Simulation summary

Li8Al in I4/mmm, lattice fixed to that of Ag8Al; GGA-PBEsol; lowest zone-center optical phonon frequency (negative if imaginary) 193.8 cm^-1
Ga4NAs3 in Amm2; HSE; lowest zone-center optical phonon frequency (negative if imaginary) 52.86 cm^-1
Zn2TiSnO6 in R3; GGA-PBEsol; lowest zone-center optical phonon frequency (negative if imaginary) 93.21 cm^-1
Ti3Cu4 in I4/mmm, +1% uniaxial deformation along [001], cell otherwise fixed; r²SCAN; lowest zone-center optical phonon frequency (negative if imaginary) 115.3 cm^-1
ordered CoPt4Zn0.5Cd0.5 in I4/mmm, at a pressure of 15 GPa; GGA-PBEsol; lowest zone-center optical phonon frequency (negative if imaginary) 66.61 cm^-1
Pd3Al2 in I4/mmm; PET-OMAD-S (machine-learned potential); lowest zone-center optical phonon frequency (negative if imaginary) 97.12 cm^-1
RbLiPdF6 in P312; r²SCAN; lowest zone-center optical phonon frequency (negative if imaginary) 63.69 cm^-1; orientationally averaged electronic relative permittivity εr,∞ 2.236; n∞ (orientational average) 1.495; optical birefringence (extraordinary minus ordinary) -0.054
Ca2CuPtN in P4/mmm; PET-OMat-S (machine-learned potential); lowest zone-center optical phonon frequency (negative if imaginary) 35.62 cm^-1
MgHg4STe4 in I-4m2, +1.5% biaxial strain in the (001) plane, other dimensions held; N12; lowest zone-center optical phonon frequency (negative if imaginary) 11.36 cm^-1
In4Al2AsSb5 in P3m1, -2% biaxial strain in the (0001) plane; GGA-PBEsol; lowest zone-center optical phonon frequency (negative if imaginary) 23.36 cm^-1
WTi4 in C2/m; r²SCAN; lowest zone-center optical phonon frequency (negative if imaginary) 105.8 cm^-1
YScSb in P4/nmm; MACE-MPA-0 (machine-learned potential); lowest zone-center optical phonon frequency (negative if imaginary) 73.90 cm^-1